r²SCAN+rVV10 predicts that ScNbOSe2 (space group R-3m) has a crystal density of 5.95 g/cc, an E_coh of 5.94 eV/atom and a Fermi-level density of states of 0.109 per eV per atom.
HSE06 hybrid DFT gives MgOs2O6 (space group P42/mnm) a calculated minimum direct band gap of 1.54 eV.